DFT results

fluorinated monoclinic HfO₂(1̄11) surface (18.3 F/nm²), O atom (bonded to H and C; donating an H bond to F) of intact adsorbed acetylacetone (enol), adsorbed at a surface density of 0.76 × 10¹⁴ per cm² by HSE06 ΔSCF on r2SCAN+rVV10 geometries (remark: not checked against measurements; the surface is metastable, as it has a lower form; a bond of the surface opens) -> core-level O 1s binding-energy shift (relative to O bonded to H and C in gaseous Hacac) 2.30 eV
diamond cubic elemental silicon (space group Fd3̄m), S_Si, charge +1, spin 1/2, about C3v symmetry, nucleus: Si with 4 Si at 2.35 to 2.37 Å, 2.35 Å from the atom with the most spin, mean of 9 alike by HSE06 -> net spin on the atom (in its Voronoi cell) 0.009 electrons, net s spin on the atom (in its PAW sphere) -0.001 electrons, net p spin on the atom (in its PAW sphere) -0.002 electrons, net d spin on the atom (in its PAW sphere) 0.002 electrons
Ta-substituted tetragonal MoSi₂(110) (one Mo site, 4.6 Å below the Mo/Si-terminated surface) by r2SCAN+rVV10 on rescaled rev-vdW-DF2 geometries (remark: the same calculation in rev-vdW-DF2 missed its lab check on pure metals) -> substitution energy (Ta taken from solid Ta, Mo returned to solid Mo) 0.49 eV
surface reaction CH₂C(O)O_ads → CHC(O)O_ads + H_ads on single-crystal Ru(101̄1) by rev-vdW-DF2 -> C-H distance in the transition state (breaking bond) 1.59 Å, magnitude of the transition state's imaginary frequency (rigid slab) 837 cm-1, net Bader charge on the adsorbate in the transition state -0.91 e, zero-point correction to the forward barrier -0.14 eV
gaseous Cu(OH)2, name: dihydroxocopper by CCSD(T)//ωB97X-D3(BJ) (remark: not checked against measurements) -> vertical ionization energy 10.54 eV, adiabatic ionization energy 10.40 eV, vertical electron affinity 2.58 eV, adiabatic electron affinity 2.71 eV, anion vertical detachment energy 3.14 eV
a-SiO₂ with a free-OH surface coverage of 1.4 groups/nm², etch step (*O)3Si(OH) + HF(g) + H2O(g) → (*O)3SiF + H2O(g) + H2O(g) (HF replacing OH, with H2O as the proton's relay), at the silicon atom originally bound to oxygen at 1.62, 1.64, 1.64 and 1.66 Å, with the 1.62 Å bond being cleaved, 1.45 nm² slab model by transition-state theory on r2SCAN+rVV10 (remark: this method missed its lab check on barriers; a lower adsorbed state, with the proton already passed, may exist; one patch of a glass that a learned potential made; one site of one small amorphous model; other bonds change too; the products lie above the transition state; the surface is metastable, as it has a lower form) -> log10 of the rate constant of crossing the barrier in s⁻¹ (from the adsorbed state, 25 °C) 0.7, log10 of the rate constant of crossing the barrier in s⁻¹ (from the adsorbed state, 250 °C) 5.4, log10 of the rate constant of crossing the barrier in s⁻¹ (from the adsorbed state, 600 °C) 7.9
WOF₄ + AlH(CH₃)₂ → WH(O)F₃ + Al(CH₃)₂F (gas-phase ligand exchange) by ωB97M-V//ωB97X-D3(BJ) (remark: not checked against measurements) -> reaction enthalpy at 298 K -65.0 kJ/mol, Gibbs energy of reaction at 100 °C and 1 bar -72.1 kJ/mol, Gibbs energy of reaction at 200 °C and 1 bar -73.9 kJ/mol, Gibbs energy of reaction at 300 °C and 1 bar -75.7 kJ/mol, Gibbs energy of reaction at 400 °C and 1 bar -77.5 kJ/mol
Al₃Li intermetallic (space group Pm3̄m), Alᵢ, most favourable hollow-site position identified, excluding dumbbell configurations by r2SCAN -> relaxation volume (108-site supercell) 48.2 Å³
electron-impact dissociative attachment of AlH(PH₃) gas forming Al(PH₃) and H⁻ by CCSD(T)//ωB97X-D3(BJ) (remark: not checked against measurements) -> thermochemical threshold energy at 0 K 2.29 eV
titanium monosilicide (TiSi) (space group Pnma), random vacancies on the Ti sublattice, Ti-site fraction 6%, overall site fraction 3.1/100 by LDA on PBEsol geometries -> density of states at the Fermi level 0.48 states/(eV atom)
pristine (100) surface of TiN, reaction Mo(NtBu)2(NMe2)2 → C12H29MoN4* + H* (by C-H scission, with the H going to the surface's N; Mo(NtBu)2(NMe2)2 = bis(tert-butylimido)bis(dimethylamido)molybdenum), cell footprint 1.78 nm², gas pressure set to 10 Pa by transition-state theory on rev-vdW-DF2//r2SCAN+rVV10 (remark: this method missed its lab check on sticking probabilities; other bonds change too; the product can fall back, so it assumes a further step that takes 1 s; the product is barely a minimum; with estimated vibrations) -> log10 of the net rate per site in s⁻¹, ignoring competing reactions (150 °C) -19.3, log10 of the net rate per site in s⁻¹, ignoring competing reactions (250 °C) -15.3, log10 of the net rate per site in s⁻¹, ignoring competing reactions (350 °C) -12.5, log10 of the net rate per site in s⁻¹, ignoring competing reactions (450 °C) -10.5
reduced-density amorphous InGaZnO₄ (ρ = 5.53 g cm⁻³), Zn atom (with a share of the trapped electrons; neighbours O at 2.03, 2.05 and 2.09 Å; nearest metal In at 2.57 Å; 2.01 Å from the defect) at an O vacancy holding one H (charge -1; as H on metal; the missing O was bonded to 3 In and 1 Zn; nearest metals In at 1.7 Å, Zn at 2.0 Å, In at 2.5 Å, In at 2.7 Å and In at 2.8 Å) by LAK ΔSCF on r2SCAN geometries (remark: not checked against measurements; a learned potential made the glass; it may ionize in a larger cell; metals trap two of the electrons, and in HSE06 such forms are almost never as stable as charge +1; without the cell's charged background, about 0.2 eV higher per unit of positive charge) -> core-level Zn 2p binding-energy shift (relative to its element's mean in the defect-free film) 0.07 eV